Relaxed structures from a DFT study of an adlayer of CH3O on Al/Cu-terminated θ-CuAl2(101)

They can include metastable forms and reference structures, such as a clean host or a free molecule. Learned potentials proposed many of the starting structures, and made any amorphous part.

A slab (Al48CCu24H3O), relaxed in rev-vdW-DF2 with the first 30 atoms held:
77
Lattice="12.0884 0 0 -3.0221 11.6434 0 0 0 25" pbc="T T F"
Al 3.979 2.763 6
Al 10.023 2.763 6
Al 0.957 6.644 6
Al 7.001 6.644 6
Al -2.065 10.525 6
Al 3.979 10.525 6
Cu 0 1.254 6.348
Cu 6.044 1.254 6.348
Cu 3.022 5.135 6.348
Cu 9.066 5.135 6.348
Cu 0 9.016 6.348
Cu 6.044 9.016 6.348
Al 0.957 3.626 6.696
Al 7.001 3.626 6.696
Al 3.979 7.507 6.696
Al 10.023 7.507 6.696
Al 0.957 11.388 6.696
Al 7.001 11.388 6.696
Al 2.065 1.235 7.896
Al 8.11 1.235 7.896
Al -0.957 5.116 7.896
Al 5.088 5.116 7.896
Al 2.065 8.997 7.896
Al 8.11 8.997 7.896
Cu 3.022 3.607 8.244
Cu 9.066 3.607 8.244
Cu 0 7.488 8.244
Cu 6.044 7.488 8.244
Cu 3.022 11.369 8.244
Cu 9.066 11.369 8.244
Al 5.071 2.077 8.595
Al 11.128 2.09 8.591
Al 2.024 5.957 8.588
Al 8.096 5.954 8.603
Al 5.068 9.846 8.591
Al -0.962 9.86 8.591
Al 3.983 7.442 9.747
Al 10.006 7.487 9.697
Al 7.012 11.332 9.749
Al 0.969 3.568 9.791
Al 7.014 3.558 9.763
Al 0.976 11.327 9.761
Cu 9.056 2.042 10.14
Cu 6.038 5.926 10.148
Cu 3.007 9.799 10.143
Cu 9.055 9.815 10.137
Cu 3.01 2.033 10.15
Cu -0.038 5.937 10.193
Al 0.99 0.475 10.49
Al 7.002 0.496 10.507
Al 4.019 4.347 10.505
Al 10.049 4.382 10.508
Al 0.942 8.256 10.522
Al 7.001 8.277 10.496
Al 11.104 1.963 11.618
Al 2.08 5.891 11.558
Al 5.043 1.988 11.659
Al 8.096 5.906 11.658
Al -1.035 9.728 11.717
Al 5.039 9.766 11.658
Cu 3.058 0.386 12.034
Cu 9.08 0.434 12.028
Cu 6.085 4.313 12.036
Cu 3.059 8.188 12.029
Cu 9.024 8.233 12.029
Cu 0.092 4.241 12.074
Al 7.709 2.514 12.344
Al 4.718 6.417 12.342
Al -1.274 6.677 12.269
Al 1.668 10.255 12.347
Al 7.707 10.317 12.347
Al 1.682 2.431 12.376
O -0.599 5.627 13.528
H 10.106 4.52 14.643
C -1.15 5.229 14.788
H -1.519 6.109 15.337
H -0.361 4.739 15.377

A slab (Al48CCu24H3O), relaxed in rev-vdW-DF2 with the first 30 atoms held:
77
Lattice="12.0884 0 0 -3.0221 11.6434 0 0 0 25" pbc="T T F"
Al 3.979 2.763 6
Al 10.023 2.763 6
Al 0.957 6.644 6
Al 7.001 6.644 6
Al -2.065 10.525 6
Al 3.979 10.525 6
Cu 0 1.254 6.348
Cu 6.044 1.254 6.348
Cu 3.022 5.135 6.348
Cu 9.066 5.135 6.348
Cu 0 9.016 6.348
Cu 6.044 9.016 6.348
Al 0.957 3.626 6.696
Al 7.001 3.626 6.696
Al 3.979 7.507 6.696
Al 10.023 7.507 6.696
Al 0.957 11.388 6.696
Al 7.001 11.388 6.696
Al 2.065 1.235 7.896
Al 8.11 1.235 7.896
Al -0.957 5.116 7.896
Al 5.088 5.116 7.896
Al 2.065 8.997 7.896
Al 8.11 8.997 7.896
Cu 3.022 3.607 8.244
Cu 9.066 3.607 8.244
Cu 0 7.488 8.244
Cu 6.044 7.488 8.244
Cu 3.022 11.369 8.244
Cu 9.066 11.369 8.244
Al 5.071 2.077 8.595
Al 11.128 2.09 8.591
Al 2.024 5.956 8.588
Al 8.096 5.954 8.603
Al 5.068 9.846 8.591
Al -0.962 9.86 8.591
Al 3.983 7.442 9.747
Al 10.006 7.487 9.697
Al 7.012 11.332 9.749
Al 0.969 3.568 9.791
Al 7.014 3.558 9.763
Al 0.976 11.328 9.761
Cu 9.056 2.042 10.14
Cu 6.038 5.926 10.148
Cu 3.007 9.799 10.143
Cu 9.055 9.815 10.137
Cu 3.01 2.033 10.15
Cu -0.038 5.937 10.193
Al 0.99 0.475 10.49
Al 7.001 0.496 10.507
Al 4.019 4.347 10.505
Al 10.048 4.382 10.508
Al 0.942 8.256 10.522
Al 7.001 8.278 10.496
Al 11.104 1.963 11.618
Al 2.08 5.891 11.558
Al 5.043 1.988 11.659
Al 8.095 5.906 11.658
Al -1.035 9.728 11.717
Al 5.039 9.767 11.658
Cu 3.058 0.386 12.034
Cu 9.08 0.434 12.028
Cu 6.085 4.313 12.036
Cu 3.059 8.188 12.029
Cu 9.023 8.233 12.029
Cu 0.092 4.241 12.074
Al 7.709 2.514 12.344
Al 4.718 6.417 12.342
Al -1.275 6.676 12.269
Al 1.668 10.255 12.347
Al 7.707 10.318 12.347
Al 1.682 2.431 12.376
O -0.6 5.627 13.528
H 10.123 4.509 14.652
C -1.145 5.233 14.791
H -1.53 6.112 15.331
H -0.348 4.762 15.386

A slab (Al48CCu24H3O), relaxed in rev-vdW-DF2 with the first 30 atoms held:
77
Lattice="12.0884 0 0 -3.0221 11.6434 0 0 0 25" pbc="T T F"
Al 3.979 2.763 6
Al 10.023 2.763 6
Al 0.957 6.644 6
Al 7.001 6.644 6
Al -2.065 10.525 6
Al 3.979 10.525 6
Cu 0 1.254 6.348
Cu 6.044 1.254 6.348
Cu 3.022 5.135 6.348
Cu 9.066 5.135 6.348
Cu 0 9.016 6.348
Cu 6.044 9.016 6.348
Al 0.957 3.626 6.696
Al 7.001 3.626 6.696
Al 3.979 7.507 6.696
Al 10.023 7.507 6.696
Al 0.957 11.388 6.696
Al 7.001 11.388 6.696
Al 2.065 1.235 7.896
Al 8.11 1.235 7.896
Al -0.957 5.116 7.896
Al 5.088 5.116 7.896
Al 2.065 8.997 7.896
Al 8.11 8.997 7.896
Cu 3.022 3.607 8.244
Cu 9.066 3.607 8.244
Cu 0 7.488 8.244
Cu 6.044 7.488 8.244
Cu 3.022 11.369 8.244
Cu 9.066 11.369 8.244
Al 5.074 2.073 8.603
Al 11.091 2.075 8.588
Al 2.046 5.965 8.591
Al 8.104 5.979 8.591
Al -0.973 9.839 8.595
Al 5.084 9.852 8.591
Al 0.961 3.561 9.747
Al 6.984 3.606 9.697
Al 3.99 7.451 9.749
Al 10.043 7.446 9.761
Al 0.97 11.32 9.763
Al 7.013 11.331 9.791
Cu 3.016 2.045 10.148
Cu -0.015 5.918 10.143
Cu 6.033 5.934 10.137
Cu 3.012 9.805 10.14
Cu 9.028 2.056 10.192
Cu 9.054 9.795 10.15
Al 0.998 0.466 10.505
Al 7.027 0.501 10.508
Al 3.979 4.396 10.496
Al 10.009 4.375 10.522
Al 7.034 8.237 10.49
Al 0.957 8.258 10.507
Al 11.147 2.01 11.557
Al 5.06 9.726 11.618
Al 5.074 2.025 11.658
Al 8.031 5.847 11.717
Al 2.017 5.885 11.658
Al -1.001 9.75 11.659
Cu 3.063 0.432 12.036
Cu 0.037 4.307 12.029
Cu 6.001 4.352 12.029
Cu 9.102 8.148 12.034
Cu 3.036 8.197 12.028
Cu 9.159 0.36 12.074
Al 1.696 2.536 12.342
Al 7.793 2.797 12.268
Al -1.354 6.374 12.347
Al 4.685 6.436 12.347
Al 1.665 10.276 12.344
Al 7.726 10.194 12.376
O 8.472 1.75 13.527
H 7.109 0.638 14.66
C 7.934 1.358 14.794
H 7.558 2.238 15.337
H 8.732 0.883 15.383

A slab (Al48CCu24H3O), relaxed in rev-vdW-DF2 with the first 30 atoms held:
77
Lattice="12.0884 0 0 -3.0221 11.6434 0 0 0 25" pbc="T T F"
Al 3.979 2.763 6
Al 10.023 2.763 6
Al 0.957 6.644 6
Al 7.001 6.644 6
Al -2.065 10.525 6
Al 3.979 10.525 6
Cu 0 1.254 6.348
Cu 6.044 1.254 6.348
Cu 3.022 5.135 6.348
Cu 9.066 5.135 6.348
Cu 0 9.016 6.348
Cu 6.044 9.016 6.348
Al 0.957 3.626 6.696
Al 7.001 3.626 6.696
Al 3.979 7.507 6.696
Al 10.023 7.507 6.696
Al 0.957 11.388 6.696
Al 7.001 11.388 6.696
Al 2.065 1.235 7.896
Al 8.11 1.235 7.896
Al -0.957 5.116 7.896
Al 5.088 5.116 7.896
Al 2.065 8.997 7.896
Al 8.11 8.997 7.896
Cu 3.022 3.607 8.244
Cu 9.066 3.607 8.244
Cu 0 7.488 8.244
Cu 6.044 7.488 8.244
Cu 3.022 11.369 8.244
Cu 9.066 11.369 8.244
Al 5.071 2.077 8.595
Al 11.128 2.09 8.591
Al 2.025 5.957 8.588
Al 8.096 5.954 8.603
Al 5.068 9.846 8.591
Al -0.962 9.86 8.591
Al 3.983 7.442 9.747
Al 10.007 7.487 9.697
Al 7.012 11.332 9.749
Al 0.969 3.568 9.791
Al 7.014 3.558 9.763
Al 0.976 11.327 9.761
Cu 9.056 2.043 10.14
Cu 6.038 5.926 10.148
Cu 3.007 9.799 10.143
Cu 9.056 9.815 10.137
Cu 3.01 2.033 10.15
Cu -0.038 5.937 10.192
Al 0.99 0.475 10.49
Al 7.002 0.496 10.507
Al 4.02 4.347 10.505
Al 10.049 4.383 10.509
Al 0.942 8.256 10.522
Al 7.002 8.277 10.496
Al 11.104 1.963 11.618
Al 2.081 5.891 11.557
Al 5.043 1.988 11.659
Al 8.096 5.906 11.659
Al -1.035 9.728 11.717
Al 5.039 9.767 11.658
Cu 3.058 0.386 12.034
Cu 9.08 0.434 12.028
Cu 6.086 4.314 12.036
Cu 3.059 8.188 12.029
Cu 9.024 8.233 12.029
Cu 0.093 4.241 12.074
Al 7.709 2.514 12.344
Al 4.718 6.417 12.342
Al -1.272 6.679 12.268
Al 1.668 10.255 12.347
Al 7.707 10.318 12.347
Al 1.682 2.431 12.376
O -0.592 5.632 13.527
H 10.128 4.532 14.666
C -1.127 5.243 14.796
H -1.492 6.127 15.342
H -0.331 4.759 15.38

A slab (Al48C4Cu24H12O4), relaxed in rev-vdW-DF2 with the first 30 atoms held:
92
Lattice="12.0884 0 0 -3.0221 11.6434 0 0 0 25" pbc="T T F"
Al 3.979 2.763 6
Al 10.023 2.763 6
Al 0.957 6.644 6
Al 7.001 6.644 6
Al -2.065 10.525 6
Al 3.979 10.525 6
Cu 0 1.254 6.348
Cu 6.044 1.254 6.348
Cu 3.022 5.135 6.348
Cu 9.066 5.135 6.348
Cu 0 9.016 6.348
Cu 6.044 9.016 6.348
Al 0.957 3.626 6.696
Al 7.001 3.626 6.696
Al 3.979 7.507 6.696
Al 10.023 7.507 6.696
Al 0.957 11.388 6.696
Al 7.001 11.388 6.696
Al 2.065 1.235 7.896
Al 8.11 1.235 7.896
Al -0.957 5.116 7.896
Al 5.088 5.116 7.896
Al 2.065 8.997 7.896
Al 8.11 8.997 7.896
Cu 3.022 3.607 8.244
Cu 9.066 3.607 8.244
Cu 0 7.488 8.244
Cu 6.044 7.488 8.244
Cu 3.022 11.369 8.244
Cu 9.066 11.369 8.244
Al 5.117 2.088 8.647
Al 11.088 2.085 8.595
Al 2.038 5.962 8.584
Al 8.069 5.952 8.593
Al -0.978 9.849 8.588
Al 5.094 9.876 8.596
Al 3.964 7.48 9.69
Al 9.99 7.483 9.674
Al 0.971 11.314 9.744
Al 0.966 3.56 9.78
Al 7.022 3.623 9.821
Al 7.011 11.351 9.802
Cu 3.006 2.016 10.138
Cu 3.013 9.805 10.12
Cu 9.04 9.799 10.147
Cu 9.023 2.092 10.241
Cu 6.055 5.942 10.234
Cu -0.007 5.954 10.166
Al 3.95 4.39 10.429
Al 10.095 4.423 10.448
Al 0.985 0.458 10.499
Al 7.04 0.487 10.493
Al 7.009 8.25 10.522
Al 0.931 8.307 10.503
Al 11.15 2.008 11.563
Al 2.125 5.973 11.553
Al 5.054 1.916 11.666
Al 8.196 5.886 11.74
Al 5.022 9.731 11.694
Al -1.051 9.743 11.751
Cu 3.035 0.386 12.034
Cu 5.775 4.225 12.047
Cu 9.049 8.194 12.038
Cu 2.998 8.251 12.03
Cu 9.128 0.376 12.085
Cu 0.136 4.289 12.067
Al -1.068 6.876 12.24
Al 7.847 2.857 12.347
Al 4.884 6.805 12.28
Al 1.702 10.328 12.346
Al 1.703 2.449 12.368
Al 7.71 10.226 12.393
O 8.235 4.539 13.113
O -0.484 5.765 13.494
O 8.306 1.67 13.585
O 5.354 5.666 13.577
H 6.699 0.551 14.327
H 3.626 4.84 14.432
C 8.477 4.772 14.518
H 8.862 5.794 14.646
C 7.571 1.129 14.68
C 4.573 5.325 14.727
H 9.22 4.046 14.879
C -0.104 5.89 14.859
H 0.958 6.181 14.938
H 7.537 4.667 15.078
H 8.23 0.46 15.254
H 7.212 1.936 15.342
H 4.344 6.228 15.315
H 5.144 4.621 15.353
H -0.245 4.923 15.366
H -0.717 6.655 15.364

A slab (Al48C4Cu24H12O4), relaxed in rev-vdW-DF2 with the first 30 atoms held:
92
Lattice="12.0884 0 0 -3.0221 11.6434 0 0 0 25" pbc="T T F"
Al 3.979 2.763 6
Al 10.023 2.763 6
Al 0.957 6.644 6
Al 7.001 6.644 6
Al -2.065 10.525 6
Al 3.979 10.525 6
Cu 0 1.254 6.348
Cu 6.044 1.254 6.348
Cu 3.022 5.135 6.348
Cu 9.066 5.135 6.348
Cu 0 9.016 6.348
Cu 6.044 9.016 6.348
Al 0.957 3.626 6.696
Al 7.001 3.626 6.696
Al 3.979 7.507 6.696
Al 10.023 7.507 6.696
Al 0.957 11.388 6.696
Al 7.001 11.388 6.696
Al 2.065 1.235 7.896
Al 8.11 1.235 7.896
Al -0.957 5.116 7.896
Al 5.088 5.116 7.896
Al 2.065 8.997 7.896
Al 8.11 8.997 7.896
Cu 3.022 3.607 8.244
Cu 9.066 3.607 8.244
Cu 0 7.488 8.244
Cu 6.044 7.488 8.244
Cu 3.022 11.369 8.244
Cu 9.066 11.369 8.244
Al 5.084 2.087 8.627
Al 11.071 2.056 8.614
Al 2.074 5.981 8.586
Al 8.058 5.958 8.59
Al -0.981 9.841 8.594
Al 5.093 9.872 8.597
Al 0.929 3.588 9.684
Al 3.98 7.488 9.702
Al 10.017 7.459 9.707
Al 7.009 3.617 9.806
Al 0.962 11.325 9.764
Al 7.011 11.333 9.819
Cu 0.019 5.941 10.099
Cu 3.003 9.795 10.128
Cu 9.03 9.787 10.149
Cu 2.979 2.045 10.173
Cu 9.022 2.083 10.244
Cu 6.032 5.928 10.239
Al 10.05 4.441 10.448
Al 7.084 0.432 10.483
Al 0.974 0.476 10.516
Al 3.861 4.446 10.455
Al 7.007 8.218 10.533
Al 0.959 8.282 10.476
Al 5.105 1.906 11.547
Al 11.163 2.061 11.592
Al -1.019 9.717 11.655
Al 5.02 9.688 11.694
Al 8.149 5.846 11.754
Al 1.976 5.93 11.767
Cu 5.761 4.199 12.017
Cu -0.028 4.388 12.017
Cu 9.091 8.148 12.039
Cu 2.98 8.208 12.027
Cu 3.065 0.366 12.061
Cu 9.148 0.361 12.096
Al 1.796 2.853 12.24
Al 7.833 2.819 12.339
Al -1.155 6.609 12.258
Al 4.788 6.697 12.29
Al 7.703 10.173 12.389
Al 1.678 10.258 12.365
O 8.158 4.493 13.132
O 2.423 1.809 13.535
O 8.251 1.624 13.586
O 5.317 5.588 13.59
H 6.64 0.436 14.201
H 3.629 4.71 14.473
C 8.44 4.729 14.53
H 0.928 0.752 14.553
C 7.457 1.05 14.622
H 9.32 5.386 14.611
C 1.788 1.415 14.754
C 4.581 5.196 14.751
H 8.657 3.77 15.018
H 7.572 5.216 14.997
H 8.097 0.406 15.245
H 7.012 1.837 15.254
H 1.432 2.301 15.305
H 5.182 4.478 15.33
H 2.519 0.872 15.372
H 4.361 6.075 15.379

A slab (Al48C4Cu24H12O4), relaxed in rev-vdW-DF2 with the first 30 atoms held:
92
Lattice="12.0884 0 0 -3.0221 11.6434 0 0 0 25" pbc="T T F"
Al 3.979 2.763 6
Al 10.023 2.763 6
Al 0.957 6.644 6
Al 7.001 6.644 6
Al -2.065 10.525 6
Al 3.979 10.525 6
Cu 0 1.254 6.348
Cu 6.044 1.254 6.348
Cu 3.022 5.135 6.348
Cu 9.066 5.135 6.348
Cu 0 9.016 6.348
Cu 6.044 9.016 6.348
Al 0.957 3.626 6.696
Al 7.001 3.626 6.696
Al 3.979 7.507 6.696
Al 10.023 7.507 6.696
Al 0.957 11.388 6.696
Al 7.001 11.388 6.696
Al 2.065 1.235 7.896
Al 8.11 1.235 7.896
Al -0.957 5.116 7.896
Al 5.088 5.116 7.896
Al 2.065 8.997 7.896
Al 8.11 8.997 7.896
Cu 3.022 3.607 8.244
Cu 9.066 3.607 8.244
Cu 0 7.488 8.244
Cu 6.044 7.488 8.244
Cu 3.022 11.369 8.244
Cu 9.066 11.369 8.244
Al 5.117 2.088 8.647
Al 11.088 2.085 8.595
Al 2.038 5.962 8.584
Al 8.069 5.952 8.593
Al -0.978 9.849 8.588
Al 5.095 9.876 8.597
Al 3.964 7.48 9.69
Al 9.99 7.483 9.674
Al 0.971 11.314 9.744
Al 0.966 3.56 9.78
Al 7.022 3.623 9.822
Al 7.011 11.351 9.802
Cu 3.006 2.016 10.138
Cu 3.013 9.805 10.12
Cu 9.04 9.799 10.147
Cu 9.023 2.092 10.241
Cu 6.056 5.943 10.234
Cu -0.007 5.954 10.166
Al 3.95 4.389 10.429
Al 10.096 4.423 10.448
Al 0.985 0.458 10.499
Al 7.04 0.488 10.493
Al 0.932 8.307 10.503
Al 7.009 8.25 10.522
Al 11.15 2.008 11.563
Al 2.126 5.973 11.554
Al 5.054 1.916 11.666
Al 8.196 5.885 11.741
Al 5.022 9.731 11.694
Al -1.051 9.744 11.751
Cu 3.035 0.386 12.034
Cu 5.775 4.226 12.047
Cu 9.049 8.194 12.038
Cu 2.998 8.252 12.03
Cu 9.128 0.376 12.085
Cu 0.136 4.289 12.067
Al -1.068 6.877 12.24
Al 7.847 2.857 12.347
Al 4.886 6.807 12.28
Al 1.703 10.329 12.346
Al 1.703 2.45 12.368
Al 7.71 10.226 12.394
O 8.236 4.539 13.113
O -0.485 5.766 13.494
O 8.305 1.669 13.585
O 5.359 5.668 13.576
H 6.696 0.553 14.326
H 3.619 4.878 14.442
C 8.482 4.77 14.518
H 8.848 5.798 14.648
C 7.571 1.128 14.68
C 4.585 5.328 14.731
H 9.24 4.056 14.872
C -0.1 5.894 14.858
H 0.959 6.194 14.933
H 7.547 4.645 15.083
H 8.229 0.455 15.25
H 7.216 1.934 15.345
H 5.144 4.596 15.334
H 4.393 6.226 15.34
H -0.231 4.925 15.365
H -0.719 6.653 15.365

A slab (Al48C4Cu24H12O4), relaxed in rev-vdW-DF2 with the first 30 atoms held:
92
Lattice="12.0884 0 0 -3.0221 11.6434 0 0 0 25" pbc="T T F"
Al 3.979 2.763 6
Al 10.023 2.763 6
Al 0.957 6.644 6
Al 7.001 6.644 6
Al -2.065 10.525 6
Al 3.979 10.525 6
Cu 0 1.254 6.348
Cu 6.044 1.254 6.348
Cu 3.022 5.135 6.348
Cu 9.066 5.135 6.348
Cu 0 9.016 6.348
Cu 6.044 9.016 6.348
Al 0.957 3.626 6.696
Al 7.001 3.626 6.696
Al 3.979 7.507 6.696
Al 10.023 7.507 6.696
Al 0.957 11.388 6.696
Al 7.001 11.388 6.696
Al 2.065 1.235 7.896
Al 8.11 1.235 7.896
Al -0.957 5.116 7.896
Al 5.088 5.116 7.896
Al 2.065 8.997 7.896
Al 8.11 8.997 7.896
Cu 3.022 3.607 8.244
Cu 9.066 3.607 8.244
Cu 0 7.488 8.244
Cu 6.044 7.488 8.244
Cu 3.022 11.369 8.244
Cu 9.066 11.369 8.244
Al 5.084 2.087 8.627
Al 11.071 2.056 8.614
Al 2.074 5.981 8.585
Al 8.058 5.958 8.59
Al -0.98 9.842 8.594
Al 5.093 9.872 8.597
Al 0.929 3.588 9.684
Al 3.98 7.489 9.701
Al 10.017 7.459 9.707
Al 7.009 3.617 9.806
Al 0.962 11.325 9.765
Al 7.011 11.333 9.819
Cu 0.019 5.942 10.099
Cu 3.003 9.795 10.128
Cu 9.031 9.787 10.149
Cu 2.979 2.045 10.174
Cu 9.022 2.083 10.244
Cu 6.032 5.928 10.239
Al 10.05 4.441 10.448
Al 7.085 0.432 10.483
Al 0.974 0.476 10.517
Al 3.861 4.445 10.456
Al 7.007 8.218 10.533
Al 0.959 8.282 10.476
Al 5.106 1.906 11.547
Al 11.164 2.061 11.592
Al -1.019 9.717 11.655
Al 5.02 9.687 11.694
Al 8.149 5.846 11.754
Al 1.975 5.93 11.768
Cu 5.763 4.199 12.017
Cu -0.029 4.388 12.017
Cu 9.09 8.148 12.039
Cu 2.98 8.208 12.027
Cu 3.065 0.367 12.061
Cu 9.149 0.361 12.096
Al 1.797 2.855 12.24
Al 7.836 2.819 12.34
Al -1.155 6.609 12.258
Al 4.785 6.694 12.289
Al 7.702 10.172 12.39
Al 1.678 10.258 12.365
O 8.157 4.493 13.132
O 2.423 1.811 13.535
O 8.253 1.623 13.587
O 5.313 5.588 13.591
H 6.634 0.444 14.201
H 3.66 4.647 14.472
C 8.442 4.732 14.529
H 0.917 0.769 14.551
C 7.459 1.048 14.622
H 9.343 5.359 14.608
C 1.788 1.416 14.753
C 4.577 5.194 14.752
H 8.626 3.77 15.025
H 7.589 5.251 14.989
H 8.096 0.394 15.237
H 7.024 1.835 15.262
H 1.448 2.303 15.313
H 4.296 6.078 15.346
H 2.512 0.857 15.364
H 5.205 4.529 15.365

A slab (Al48C6Cu24H18O6), relaxed in rev-vdW-DF2 with the first 30 atoms held:
102
Lattice="12.0884 0 0 -3.0221 11.6434 0 0 0 25" pbc="T T F"
Al 3.979 2.763 6
Al 10.023 2.763 6
Al 0.957 6.644 6
Al 7.001 6.644 6
Al -2.065 10.525 6
Al 3.979 10.525 6
Cu 0 1.254 6.348
Cu 6.044 1.254 6.348
Cu 3.022 5.135 6.348
Cu 9.066 5.135 6.348
Cu 0 9.016 6.348
Cu 6.044 9.016 6.348
Al 0.957 3.626 6.696
Al 7.001 3.626 6.696
Al 3.979 7.507 6.696
Al 10.023 7.507 6.696
Al 0.957 11.388 6.696
Al 7.001 11.388 6.696
Al 2.065 1.235 7.896
Al 8.11 1.235 7.896
Al -0.957 5.116 7.896
Al 5.088 5.116 7.896
Al 2.065 8.997 7.896
Al 8.11 8.997 7.896
Cu 3.022 3.607 8.244
Cu 9.066 3.607 8.244
Cu 0 7.488 8.244
Cu 6.044 7.488 8.244
Cu 3.022 11.369 8.244
Cu 9.066 11.369 8.244
Al 5.058 2.091 8.578
Al 11.113 2.122 8.568
Al 8.083 5.947 8.595
Al 2.039 6.001 8.569
Al 4.988 9.794 8.565
Al -0.957 9.875 8.637
Al 6.981 11.285 9.64
Al 6.976 3.567 9.704
Al 9.986 7.48 9.677
Al 0.984 11.394 9.672
Al 0.98 3.604 9.763
Al 3.977 7.468 9.785
Cu -0.039 5.955 10.138
Cu 9.095 2.084 10.229
Cu 6.03 5.897 10.155
Cu 9.033 9.807 10.15
Cu 2.95 9.87 10.249
Cu 3.031 2.079 10.265
Al 7.178 0.449 10.406
Al 0.48 0.687 10.511
Al 4.07 4.356 10.455
Al 10.065 4.427 10.488
Al 7.027 8.196 10.483
Al 0.954 8.288 10.498
Al 2.115 5.896 11.495
Al 5.078 9.697 11.571
Cu 2.59 0.233 11.688
Al 8.049 5.897 11.724
Al -1.091 9.582 11.772
Cu 9.185 0.325 11.901
Cu 0.112 4.357 11.963
Cu 8.997 8.148 12.032
Cu 6.064 4.232 12.069
Cu 3.087 8.162 12.087
Al -1.114 6.812 12.224
Al 8.227 3.199 12.285
Al 1.656 10.711 12.274
Al 10.945 2.136 12.436
Al 4.505 2.316 12.365
Al 4.742 6.357 12.353
Al 7.694 10.19 12.354
Al 1.585 2.505 12.505
O 5.247 0.72 13.055
O -0.439 5.841 13.546
O 2.177 9.516 13.499
O 3.093 2.662 13.59
O 9.528 2.753 13.576
O 0.26 1.885 13.742
H 6.944 0.078 14.094
C 6.072 0.735 14.244
H -2.115 11.576 14.158
H 6.417 1.766 14.423
H 0.71 8.316 14.376
C 0.449 0.798 14.669
H 4 4.145 14.737
C 1.499 9.038 14.653
C 3.168 3.427 14.81
H 10.103 5.431 14.897
C -0.902 5.638 14.871
C 9.374 2.604 14.996
H 2.228 3.983 14.953
H 5.487 0.383 15.108
H 11.567 0.493 15.089
H 9.068 1.572 15.235
H 1.03 9.87 15.21
H -0.364 4.782 15.313
H 2.224 8.531 15.311
H 8.608 3.306 15.358
H 1.113 1.129 15.483
H 10.33 2.824 15.491
H -0.705 6.533 15.488
H 3.33 2.748 15.661

A slab (Al48C6Cu24H18O6), relaxed in rev-vdW-DF2 with the first 30 atoms held:
102
Lattice="12.0884 0 0 -3.0221 11.6434 0 0 0 25" pbc="T T F"
Al 3.979 2.763 6
Al 10.023 2.763 6
Al 0.957 6.644 6
Al 7.001 6.644 6
Al -2.065 10.525 6
Al 3.979 10.525 6
Cu 0 1.254 6.348
Cu 6.044 1.254 6.348
Cu 3.022 5.135 6.348
Cu 9.066 5.135 6.348
Cu 0 9.016 6.348
Cu 6.044 9.016 6.348
Al 0.957 3.626 6.696
Al 7.001 3.626 6.696
Al 3.979 7.507 6.696
Al 10.023 7.507 6.696
Al 0.957 11.388 6.696
Al 7.001 11.388 6.696
Al 2.065 1.235 7.896
Al 8.11 1.235 7.896
Al -0.957 5.116 7.896
Al 5.088 5.116 7.896
Al 2.065 8.997 7.896
Al 8.11 8.997 7.896
Cu 3.022 3.607 8.244
Cu 9.066 3.607 8.244
Cu 0 7.488 8.244
Cu 6.044 7.488 8.244
Cu 3.022 11.369 8.244
Cu 9.066 11.369 8.244
Al 5.054 2.086 8.577
Al 11.113 2.12 8.565
Al 2.038 6.001 8.568
Al 8.086 5.954 8.596
Al 4.991 9.794 8.566
Al -0.956 9.877 8.637
Al 6.983 11.281 9.649
Al 6.971 3.571 9.695
Al 9.992 7.49 9.684
Al 0.985 11.391 9.669
Al 0.978 3.601 9.762
Al 3.974 7.469 9.785
Cu 6.025 5.901 10.148
Cu -0.046 5.963 10.137
Cu 9.098 2.085 10.232
Cu 9.043 9.808 10.161
Cu 2.952 9.864 10.248
Cu 3.029 2.069 10.266
Al 7.182 0.442 10.402
Al 0.476 0.693 10.508
Al 4.068 4.352 10.451
Al 10.064 4.432 10.477
Al 7.022 8.2 10.482
Al 0.953 8.286 10.507
Al 2.118 5.891 11.48
Al 5.076 9.702 11.574
Cu 2.578 0.205 11.682
Al 8.032 5.889 11.717
Al -1.083 9.537 11.801
Cu 9.18 0.341 11.913
Cu 0.125 4.359 11.951
Cu 8.982 8.145 12.042
Cu 6.059 4.237 12.059
Cu 3.078 8.158 12.096
Al 8.203 3.175 12.279
Al -1.21 6.709 12.259
Al 1.671 10.73 12.266
Al 10.922 2.164 12.436
Al 4.506 2.323 12.353
Al 4.739 6.354 12.352
Al 7.686 10.194 12.352
Al 1.581 2.495 12.492
O 5.269 0.741 13.038
O 2.201 9.559 13.508
O 3.089 2.624 13.584
O 9.514 2.794 13.572
O -0.627 5.641 13.559
O 0.243 1.912 13.732
H 6.958 0.063 14.069
C 6.12 0.763 14.209
H -2.292 11.56 14.166
H 6.514 1.783 14.344
H 0.57 8.706 14.498
H 1.091 6.187 14.613
C 0.386 0.833 14.678
H 3.7 4.292 14.681
C 1.539 9.194 14.709
C 3.178 3.334 14.835
H 9.425 4.452 14.844
C 0.054 5.846 14.783
C 9.591 3.366 14.894
H 5.537 0.473 15.098
H 11.506 0.635 15.16
H 2.164 3.525 15.217
H 10.59 3.171 15.307
H 0.09 4.896 15.342
H 2.176 8.493 15.274
H 1.344 10.081 15.339
H 1.127 1.116 15.442
H -0.471 6.596 15.401
H 8.828 2.899 15.536
H 3.735 2.724 15.563
